Formula  System  Method  Remark  Result
reactant-side complex along the gas-phase abstraction path from PtCl₂(CO)₂ + SiH₃ to PtCl(CO)₂ + SiH₃Cl  doublet  PBE0-D3(BJ)//ωB97X-D3(BJ)  not checked against measurements; strong spin-orbit coupling is left out  relative enthalpy ΔH at 298 K (isolated reactants taken as zero) -58.0 kJ/mol
polar orthorhombic (Pca21) Hf0.5Zr0.5O2 with Se on 3.12% of the anion sites  stress-free, one quasi-random Hf16Zr16O62Se2 cell, single domain, axis 1 the long one and 3 along the polarization as counted from fluorite  r²SCAN+rVV10  not checked against measurements  piezoelectric coefficient e33 -1.67 C m⁻²; piezoelectric coefficient e31 -1.34 C m⁻²; piezoelectric coefficient e32 -1.95 C m⁻²; piezoelectric coefficient e15 -0.25 C m⁻²; piezoelectric coefficient e24 0.55 C m⁻²